Crystal; Case; Theory; Remark; Closest-contact distance r_min from adsorbate H to inhibitor H [Å]; Precursor Hf height relative to the top of the undisturbed layer (highest heavy atom) [Å]; Bader charge of the adsorbate [e]
amorphous HfO2 with 6.7 OH/nm²; "tetrakis(ethylmethylamido)hafnium adsorbed on a full inhibitor layer of aniline (bound by aniline + OH* → C6H6N* + H2O; 4.2 per nm²), supercell area of 1.19 nm²"; r2SCAN+rVV10; "crowded by its periodic images; one patch of a glass that a learned potential made"; 2.18; 2.1; 0.00
bare Ru(0001); "tetrakis(ethylmethylamido)hafnium adsorbed on a full inhibitor layer of ethanol (bound by EtOH → C2H5O* + ½ H2; 5.7 per nm²), less one molecule per cell,, 1.57 nm² cell"; r2SCAN+rVV10; -; 2.21; 3.6; 0.01